First-principles data

Calculations on the Pd-Pt compound PdPt<sub>2</sub> [I4/mmm, #139] with r2SCAN yield a single-crystal elastic constant C11 of 346 GPa, a single-crystal elastic constant C12 of 169 GPa, a single-crystal elastic constant C13 of 201 GPa, a single-crystal elastic constant C33 of 271 GPa, a single-crystal elastic constant C44 of 72.8 GPa and a single-crystal elastic constant C66 of 40.9 GPa.
Calculations on ZnGa3ON3 [P1] with r2SCAN yield a single-crystal elastic constant C24 of 0.5 GPa, a single-crystal elastic constant C25 of -0.4 GPa, a single-crystal elastic constant C26 of 0.1 GPa, a single-crystal elastic constant C34 of 0.3 GPa, a single-crystal elastic constant C35 of 1.7 GPa and a single-crystal elastic constant C36 of 0.3 GPa.
Calculations on IrS<sub>6</sub>Sb<sub>3</sub> [P2<sub>1</sub>/m, #11] with r2SCAN+rVV10 yield a single-crystal elastic constant C46 of -2.1 GPa.
With r2SCAN, we obtain for the Sc-Zr-Au-Ga compound ScZrAu<sub>2</sub>Ga<sub>2</sub> [P-6m2, #187] a single-crystal elastic constant C11 of 225 GPa, a single-crystal elastic constant C12 of 116 GPa, a single-crystal elastic constant C13 of 79.3 GPa, a single-crystal elastic constant C33 of 138 GPa and a single-crystal elastic constant C44 of 62.9 GPa.
With r2SCAN, we obtain for Sc4CoCu2Zn [R-3m] a single-crystal elastic constant C11 of 159 GPa, a single-crystal elastic constant C12 of 62.3 GPa, a single-crystal elastic constant C13 of 50.9 GPa, a single-crystal elastic constant C33 of 163 GPa, a single-crystal elastic constant C44 of 46.9 GPa and a single-crystal elastic constant C14 of -9.5 GPa.
With r2SCAN, we obtain for BaZn2Ga [Amm2] a single-crystal elastic constant C11 of 87.9 GPa, a single-crystal elastic constant C12 of 32.3 GPa, a single-crystal elastic constant C13 of 23.6 GPa, a single-crystal elastic constant C22 of 91.2 GPa, a single-crystal elastic constant C23 of 21.7 GPa and a single-crystal elastic constant C33 of 70.4 GPa.
With r2SCAN, we obtain for the Ti-Zn-Ga compound Ti<sub>2</sub>Zn<sub>3</sub>Ga<sub>3</sub> [Pmmm, #47] a single-crystal elastic constant C44 of 80.9 GPa, a single-crystal elastic constant C55 of 80.5 GPa and a single-crystal elastic constant C66 of 87.1 GPa.
With r2SCAN, we obtain for Y2Ir2Sn [Immm] a single-crystal elastic constant C44 of 23.3 GPa, a single-crystal elastic constant C55 of 45.7 GPa and a single-crystal elastic constant C66 of 45.9 GPa.